Simulation summary

isolated slab with 3 metal-atom layers built from bulk P42/nmc HfO₂ in the (100) orientation, indices defined for lattice constants 3.6, 3.6, 5.2 Å, nothing adsorbed; r2SCAN+rVV10 (remark: not checked against measurements; the film left that phase as it relaxed, and what it became depends on the search); excess stress per face along the cell's 5.16 Å edge (positive if tensile): 0.48 N/m; excess stress per face perpendicular to the cell's 5.16 Å edge (positive if tensile): 3.94 N/m; magnitude of the shear excess stress per face along the cell's 5.16 Å edge: 0.02 N/m